First-principles data

With HSE06, we obtain for the (1 0 0) surface of calcium aluminum antimonide Ca3AlSb3 [Pnma] (Sb-terminated, with Ca beneath, from the bulk band edges) an ionization energy of 3.7 eV.